{"compound": "V5Pd7", "space_group": "C2/m, no. 12", "system": "Pd_V[0] defect (next to 8 Pd and 4 V), 36-atom cell, V-rich", "method": "DFT (PBEsol)", "formation energy E_f [eV]": 0.3}
{"compound": "TiNb3CN3(11-20) surface", "space_group": "R3m, no. 160", "system": "4.6 Å film", "method": "r2SCAN+SOC", "density of states within about 0.2 eV of the Fermi energy [states/eV per atom]": 0.567}
{"compound": "Y3C2", "system": "(11-20) film, about 7 Å thick", "method": "rVV10", "density of states within about 0.2 eV of the Fermi energy [states/eV per atom]": 0.481}
{"compound": "Cs2BaCd2Te4", "space_group": "P-1, no. 2", "system": "I_Te defect (3-fold site), 1 in 12", "method": "vdW-DF3-opt1", "remark": "doubtful: it includes the strain energy of another functional's geometry", "substitutional energy [eV]": 0.1}
{"compound": "Ba3Hf3As5P", "space_group": "Cm", "method": "r2SCAN meta-GGA", "K_0 [GPa]": 70}
{"compound": "MnNiF6", "space_group": "R-3, no. 148", "method": "r2SCAN meta-GGA", "effective mass of electrons [m0]": 4.25}
{"compound": "Sc5MnCu4(110) surface", "space_group": "P4/mmm, no. 123", "system": "6.7 Å film", "method": "HSE06 hybrid DFT", "remark": "doubtful: it includes the strain energy of another functional's geometry", "surface energy per unit area [J/m²]": 1.4}
{"compound": "Sr2ZnTeO6", "space_group": "C2/m, no. 12", "system": "N_O defect (5-fold site), 1 in 24", "method": "r2SCAN meta-GGA", "M_tot per cell [Bohr magnetons]": 1, "largest local magnetic moment (spin contribution) [Bohr magnetons]": 0.683}
{"compound": "ordered InP0.75As0.25", "space_group": "R3m, no. 160", "method": "MACE-MPA-0+D3(BJ) (machine-learned potential)", "mean atomic volume [Å³ per atom]": 27}
{"compound": "2H-SnS2", "space_group": "P-3m1, no. 164", "system": "sheet, 1 layer", "method": "r2SCAN+D3(BJ)", "effective mass of electrons [m0]": 0.37}
{"compound": "Hf3Ta4NbC8", "space_group": "Cm, no. 8", "system": "N_C defect (site 2 of 8), 1 in 24", "method": "r2SCAN+D3(BJ)-ATM", "density of states within about 0.4 eV of the Fermi energy [states/eV per atom]": 0.268}
{"compound": "CrMnAl2", "system": "(110) film, about 10 Å thick, with Ga for the outermost Al", "method": "WC", "remark": "doubtful", "work function Φ [eV]": 4.4}
{"compound": "YPtZnAl2(100) surface", "space_group": "I4mm, no. 107", "system": "10.2 Å film", "method": "HSE06 hybrid DFT", "remark": "doubtful: it includes the strain energy of another functional's geometry", "surface energy per unit area [J/m²]": 1.5}
{"compound": "ZrNiCuAl", "space_group": "P-3m1", "system": "Ga substituting for Al (next to 6 Ni), 1 in 8", "method": "r2SCAN meta-GGA", "density of states within about 0.4 eV of the Fermi energy [states/eV per atom]": 0.493}
{"compound": "Ca4PoTe3", "space_group": "Pm-3m, no. 221", "method": "r2SCAN meta-GGA", "mean atomic volume [Å³ per atom]": 33}
{"compound": "LaAgCu", "space_group": "C2/m", "system": "(100) surface, 8.1 Å film", "method": "HSEsol", "density of states within about 0.2 eV of the Fermi energy [states/eV per atom]": 0.637}
{"compound": "In6AlP7", "space_group": "Cm, no. 8", "system": "V_P[0] defect (site 4 of 4), 28-atom cell, from the pure elements", "method": "MACE-MPA-0 (machine-learned potential)", "formation energy E_f [eV]": 2.4}
{"compound": "FeCo4Pt5(110) surface", "space_group": "Pmmm, no. 47", "system": "4.3 Å film", "method": "DFT (PBEsol)", "density of states within about 0.2 eV of the Fermi energy [states/eV per atom]": 1.199, "largest local magnetic moment (spin contribution) [Bohr magnetons]": 3.128}
{"compound": "In2AlBSb4", "space_group": "P1, no. 1", "system": "V_B[0] defect, 32-atom cell, from the pure elements", "method": "r2SCAN meta-GGA", "formation energy E_f [eV]": -1.2}
{"compound": "ZrPt3Se5Te3", "space_group": "P3m1, no. 156", "method": "r2SCAN+rVV10", "a [Å]": 3.858, "lattice parameter c [Å]": 22.29}
{"compound": "HfPd2Te6", "space_group": "P-3m1", "system": "Pt substituting for Pd, 1 in 8", "method": "r2SCAN+D3(BJ)", "density of states within about 0.4 eV of the Fermi energy [states/eV per atom]": 0.449}
{"compound": "NpH2", "space_group": "Fm-3m", "system": "Ta substituting for Np, 1 in 16", "method": "MACE-MPA-0 (machine-learned potential)", "remark": "not the ground state", "substitutional energy [eV]": -0.2}
{"compound": "δ-Ni2Al3", "method": "DFT (PBEsol)", "mean atomic volume [Å³ per atom]": 13}
{"compound": "Hf4TiS10", "space_group": "P-3m1", "system": "neutral S vacancy (site 2 of 5), 45-atom cell", "method": "r2SCAN+D3(BJ)", "mean outward relaxation of the nearest neighbours around the defect [Å]": 0.375, "largest displacement of a host atom [Å]": 0.394}